At the r2SCAN+rVV10 level, a substrate-free ZrO2 film 5 cation layers thick, cut parallel to the (110) plane of the tetragonal P42/nmc crystal (clean slab with symmetry constraints, indexed to a 3.6 × 3.6 × 5.2 Å bulk cell) (remark: not checked against measurements; keeps its phase only while its symmetry is held) shows an average cation Bader charge in cation layer 1 from the surface (averaged over both surfaces) of 2.61 e, an average cation Bader charge in cation layer 2 from the surface (averaged over both surfaces) of 2.68 e and an average cation Bader charge in cation layer 3 from the surface (averaged over both surfaces) of 2.67 e.
At the r2SCAN+rVV10 level, the reaction B-O + H2 → B-H + H-O of one molecule with one B-O bond in BPSG oxide with atomic ratios B/Si = 3/14 and P/Si = 2/14 (simulation cell Si28B6P4O75) (lowest value found among bonds of this type) (remark: barely checked against measurements; the glass is a bond-switching model; probably about 0.2 eV too low, to judge by coupled cluster on molecules; the attacked bond doesn't fully break) shows an energy of the transition state with respect to the separated reactants (free molecule and glass) of 0.85 eV.
At the HSE06 (relaxed in HSE06) level, a single O2 molecule in an interstitial position in amorphous Ga2O3 (at a void-edge site hosting molecular O2 (S = 1) at q = 0, neither O coordinated to a metal) (remark: a learned potential made the glass; not checked against measurements, and a related check on crystals missed; one site in one model) shows a transition level (2-/0) below E_c of 0.94 eV, an acceptor level (1-/0) below E_c of 1.10 eV and a double acceptor level (2-/1-) below E_c of 0.78 eV.
At the r2SCAN-D4/SMD//B3LYP-D4 level, the aqueous cleavage of the Si-O bond of Si(OH)2-O in the ring Si(OH)2O(Si(OH)2O) (a cluster model of strained SiO2) by acid hydrolysis with H3O⁺ (3 additional explicit H₂O, etchant at 1 mol L⁻¹, associative reaction path) (remark: this method missed its lab check; the vibrations don't confirm a saddle; probably too high, as the hydronium must stay beside the bond) shows a G(TS2) − ΣG(isolated reactants) for Si–O bond breaking with 2 H transfers at 25 °C of 42.6 kJ/mol.
According to r2SCAN+rVV10//rev-vdW-DF2, Rh(CH2CHCH2)3* → Rh(CH2CHCH2)2(CH2CHCH)* + H* on Rh(111) already carrying 3.8 × 10¹⁴ NH/cm² (periodic surface cell of 1.57 square nanometres) (remark: the same calculation in rev-vdW-DF2 missed its lab check on clean surfaces' barriers; the slab's lower magnetic state isn't used; it binds differently on the clean surface) has a transition-state destabilization relative to the clean surface, both energies referenced to the gas (positive = less stable) of 0.54 eV.
According to harmonic transition-state theory on RPBE//rev-vdW-DF2, the reaction Al(CH3)3Cl* + Cu* → Al(CH3)2Cl* + Cu(CH3)* on Cu(111) (remark: the saddle is only one stage's, and another may be higher; DFT didn't follow the whole path) has a log₁₀(k_1/s⁻¹), forward step, per site with θ = 1 for each adsorbed reactant, T = 200 °C of 13.0, a log₁₀(k_1/s⁻¹), forward step, per site with θ = 1 for each adsorbed reactant, T = 300 °C of 12.9 and a log₁₀(k_1/s⁻¹), forward step, per site with θ = 1 for each adsorbed reactant, T = 400 °C of 12.8.
At the r2SCAN+rVV10 on rescaled rev-vdW-DF2 geometries level, Sb in place of one W atom in the top plane of the W(100) surface (remark: the same calculation in rev-vdW-DF2 missed its lab check on pure metals) shows a Sb-on-W defect formation energy E_f (chemical potentials: gas-phase SbH3 − 3/2 H2 for Sb, elemental solid for W) of -3.48 eV and a segregation energy relative to the equivalent site 4.6 Å below the surface (negative if this site is favored) of -4.63 eV.
According to HSE06 ΔSCF on r2SCAN+rVV10 geometries, a surface N atom (bonded to H, N and Si; donating an H bond to N; 1.6 Å below the adsorbate-free surface's top heavy atom) beside reacted F2 (split into 2 × F (on Si)) on a-Si3N4 with 4.3 NH2/nm² and 4.3 NH/nm² (coverage 0.86 × 10¹⁴ cm⁻²) (remark: its lab check passed, but had no case like this; one small patch, and a learned potential made the glass; the surface is metastable, as it has a lower form; other products may be lower) has a BE(N 1s) relative to E_vac of the surface prior to adsorption (single-line experimental calibration) of 402.32 eV and a N 1s BE shift from the substrate signal of 1.25 eV.